Calculated properties

AgCuAl2Se4 (space group I-42m, #121) by GGA-PBEsol (remark: without LO-TO splitting) → ω_max(Γ) 377 cm^-1
Ag3Zn4Al4 (space group P-1, #2) by GGA-PBEsol (remark: without LO-TO splitting) → ω_max(Γ) 302 cm^-1
HfMn4P2 (space group P42/mnm, #136) by PET-OMat-S (machine-learned potential) (remark: without LO-TO splitting) → ω_max(Γ) 459 cm^-1
MoPt5 (space group Cmmm, #65) by MACE-MPA-0 (machine-learned potential) (remark: without LO-TO splitting) → ω_max(Γ) 171 cm^-1
SrCaPtAl (space group R3m, #160) by GGA-PBEsol (remark: without LO-TO splitting) → ω_max(Γ) 319 cm^-1
Ti3IrCo2 (space group P4/mmm, #123) by GGA-PBEsol (remark: without LO-TO splitting) → ω_max(Γ) 294 cm^-1
La3Mn2N5 (space group Immm) by GGA-PBEsol (remark: not the ground state; without LO-TO splitting) → ω_max(Γ) 578 cm^-1
Pd8Sn (space group I4/mmm, #139) by GGA-PBEsol (remark: without LO-TO splitting) → ω_max(Γ) 199 cm^-1
Y2ZrCo2 (space group Immm, #71) by PET-OMat-S (machine-learned potential) (remark: without LO-TO splitting) → ω_max(Γ) 199 cm^-1
La6RhSn2 (space group P-62m, #189) by GGA-PBEsol (remark: without LO-TO splitting) → ω_max(Γ) 132 cm^-1
Ti5Fe4Ga (space group P4/mmm, #123) by SevenNet-0 (machine-learned potential) (remark: without LO-TO splitting) → ω_max(Γ) 288 cm^-1
YNb2B6 (space group P6/mmm, #191) by PET-OMat-S (machine-learned potential) (remark: without LO-TO splitting) → ω_max(Γ) 813 cm^-1
Pb7S2Se2Te3 (space group P-1) by MACE-MPA-0 (machine-learned potential) (remark: without LO-TO splitting) → ω_max(Γ) 190 cm^-1
AuSnBi2 (space group Pmmn, #59) by PET-OMat-S (machine-learned potential) (remark: without LO-TO splitting) → ω_max(Γ) 123 cm^-1
FePt4Ni3 (space group I4/mmm, #139) by GGA-PBEsol (remark: without LO-TO splitting) → ω_max(Γ) 260 cm^-1
Ta2MoCo (space group P4/mmm, #123) by GGA-PBEsol (remark: without LO-TO splitting) → ω_max(Γ) 252 cm^-1